DFT results

Within r2SCAN, Re on Si's site in α-quartz SiO2 (space group P3221) (in its lowest form at each charge) (remark: the supercell may bias an open shell's anisotropy; not checked against measurements) is found to have a slope of the formation energy with tensile biaxial strain in the (001) plane (charge +2, Fermi level at the valence band top) of 39 meV/%, a slope of the formation energy with tensile strain under uniaxial stress along [100] (charge +2, Fermi level at the valence band top, minimum over orientations) of 13 meV/% and a slope of the formation energy with tensile strain under uniaxial stress along [100] (charge +2, Fermi level at the valence band top, maximum over orientations) of 23 meV/%. Within DD-r²SCAN, N on O's site next to a vacancy of O in HfZrO4 (space group Pc) (an ordered alloy, in its lowest form at each charge) (remark: the supercell may bias an open shell's anisotropy; not checked against measurements) is found to have a slope of the formation energy with tensile biaxial strain in the (001) plane (charge 0) of 37 meV/% and a slope of the formation energy with tensile strain under uniaxial stress along [100] (charge 0) of 17 meV/%. Ni on In's site in bixbyite In2O3 (space group Ia-3) (in its lowest form at each charge) was studied in r2SCAN (remark: the supercell may bias an open shell's anisotropy; not checked against measurements), where its slope of the formation energy with tensile biaxial strain in the (001) plane (charge 0, minimum over orientations) equals 73 meV/%, its slope of the formation energy with tensile biaxial strain in the (001) plane (charge 0, maximum over orientations) equals 119 meV/%, its slope of the formation energy with tensile strain under uniaxial stress along [110] (charge 0, minimum over orientations) equals 7 meV/% and its slope of the formation energy with tensile strain under uniaxial stress along [110] (charge 0, maximum over orientations) equals 72 meV/%. A Zn-on-Ga antisite defect in indium gallium zinc oxide InGaZnO4 (space group P2/m, #10) (cations ordered, energetically most favourable configuration at each charge) was studied in HSE06 (remark: the supercell may bias an open shell's anisotropy; not checked against measurements), where its slope of the formation energy with tensile biaxial strain in the (001) plane (charge 0) equals -43 meV/% and its slope of the formation energy with tensile strain under uniaxial stress along [100] (charge 0) equals -15 meV/%. Y at the Hf position in hafnon (HfSiO4) (charge-state-specific ground-state geometry) was studied in HSE06 (remark: the supercell may bias an open shell's anisotropy; not checked against measurements), where its slope of the formation energy with tensile biaxial strain in the (001) plane (charge 0) equals -159 meV/%, its slope of the formation energy with tensile strain under uniaxial stress along [100] (charge 0, minimum over orientations) equals -79 meV/% and its slope of the formation energy with tensile strain under uniaxial stress along [100] (charge 0, maximum over orientations) equals -71 meV/%. Within r2SCAN, Ge at the Al position paired with a vacancy on the O sublattice in sapphire (Al2O3) (charge-state-specific ground-state geometry) (remark: the supercell may bias an open shell's anisotropy; not checked against measurements) is found to have a slope of the formation energy with tensile biaxial strain in the (001) plane (charge 0) of -118 meV/%, a slope of the formation energy with tensile strain under uniaxial stress along [100] (charge 0, minimum over orientations) of -60 meV/% and a slope of the formation energy with tensile strain under uniaxial stress along [100] (charge 0, maximum over orientations) of -12 meV/%. Within r2SCAN, Ta at the Hf position in polar orthorhombic HfO2 (space group Pca21, #29) (charge-state-specific ground-state geometry) (remark: the supercell may bias an open shell's anisotropy; not checked against measurements) is found to have a slope of the formation energy with tensile biaxial strain in the (001) plane (charge -1, Fermi level at the valence band top) of -11 meV/% and a slope of the formation energy with tensile strain under uniaxial stress along [100] (charge -1, Fermi level at the valence band top) of 26 meV/%. Co at the Si position in sinoite (Si2N2O) (charge-state-specific ground-state geometry) was studied in r2SCAN (remark: the supercell may bias an open shell's anisotropy; not checked against measurements), where its slope of the formation energy with tensile biaxial strain in the (001) plane (charge -2, Fermi level at the valence band top) equals -235 meV/% and its slope of the formation energy with tensile strain under uniaxial stress along [100] (charge -2, Fermi level at the valence band top) equals -127 meV/%. Within r2SCAN, C at the Si position paired with P at the Si position in beta-Si3N4 (charge-state-specific ground-state geometry) (remark: the supercell may bias an open shell's anisotropy; not checked against measurements) is found to have a slope of the formation energy with tensile biaxial strain in the (001) plane (charge 0) of 321 meV/%, a slope of the formation energy with tensile strain under uniaxial stress along [100] (charge 0, minimum over orientations) of 72 meV/% and a slope of the formation energy with tensile strain under uniaxial stress along [100] (charge 0, maximum over orientations) of 128 meV/%. Within DD-r²SCAN, In on Sn's site in rutile SnO2 (space group P42/mnm) (in its lowest form at each charge) (remark: the supercell may bias an open shell's anisotropy; not checked against measurements) is found to have a slope of the formation energy with tensile biaxial strain in the (001) plane (charge 0) of -92 meV/% and a slope of the formation energy with tensile strain under uniaxial stress along [100] (charge 0) of -18 meV/%. Ru at the Ge position in rutile GeO2 (space group P42/mnm, #136) (charge-state-specific ground-state geometry) was studied in DD-r²SCAN (remark: the supercell may bias an open shell's anisotropy; not checked against measurements), where its slope of the formation energy with tensile biaxial strain in the (001) plane (charge 0) equals -38 meV/% and its slope of the formation energy with tensile strain under uniaxial stress along [100] (charge 0) equals -10 meV/%. Within DD-r²SCAN, Si at the Y position paired with a vacancy on the O sublattice in bixbyite Y2O3 (charge-state-specific ground-state geometry) (remark: the supercell may bias an open shell's anisotropy; not checked against measurements) is found to have a slope of the formation energy with tensile biaxial strain in the (001) plane (charge +2, Fermi level at the valence band top, minimum over orientations) of 104 meV/%, a slope of the formation energy with tensile biaxial strain in the (001) plane (charge +2, Fermi level at the valence band top, maximum over orientations) of 148 meV/%, a slope of the formation energy with tensile strain under uniaxial stress along [110] (charge +2, Fermi level at the valence band top, minimum over orientations) of 22 meV/% and a slope of the formation energy with tensile strain under uniaxial stress along [110] (charge +2, Fermi level at the valence band top, maximum over orientations) of 83 meV/%. Within r2SCAN, N at the O position in rhombohedral LaAlO3 (space group R-3c, #167) (charge-state-specific ground-state geometry) (remark: rough, as the host's stress is far from linear; the supercell may bias an open shell's anisotropy; not checked against measurements) is found to have a slope of the formation energy with tensile biaxial strain in the (001) plane (charge 0) of -50 meV/%, a slope of the formation energy with tensile strain under uniaxial stress along [100] (charge 0, minimum over orientations) of -53 meV/% and a slope of the formation energy with tensile strain under uniaxial stress along [100] (charge 0, maximum over orientations) of 18 meV/%. An O interstitial in beta-Ga2O3 (charge-state-specific ground-state geometry) was studied in HSE06 (remark: the supercell may bias an open shell's anisotropy; not checked against measurements), where its slope of the formation energy with tensile biaxial strain in the (001) plane (charge +1, Fermi level at the valence band top) equals -142 meV/% and its slope of the formation energy with tensile strain under uniaxial stress along [100] (charge +1, Fermi level at the valence band top) equals -20 meV/%. Nb at the Mg position in rock salt MgO (charge-state-specific ground-state geometry) was studied in HSE06 (remark: the supercell may bias an open shell's anisotropy; not checked against measurements), where its slope of the formation energy with tensile biaxial strain in the (001) plane (charge +2, Fermi level at the valence band top, minimum over orientations) equals -134 meV/%, its slope of the formation energy with tensile biaxial strain in the (001) plane (charge +2, Fermi level at the valence band top, maximum over orientations) equals -103 meV/%, its slope of the formation energy with tensile strain under uniaxial stress along [110] (charge +2, Fermi level at the valence band top, minimum over orientations) equals -64 meV/% and its slope of the formation energy with tensile strain under uniaxial stress along [110] (charge +2, Fermi level at the valence band top, maximum over orientations) equals -49 meV/%. Within r2SCAN, Cr at the Zr position in monoclinic ZrO2 (charge-state-specific ground-state geometry) (remark: the supercell may bias an open shell's anisotropy; not checked against measurements) is found to have a slope of the formation energy with tensile biaxial strain in the (001) plane (charge -2, Fermi level at the valence band top) of -131 meV/% and a slope of the formation energy with tensile strain under uniaxial stress along [100] (charge -2, Fermi level at the valence band top) of -74 meV/%.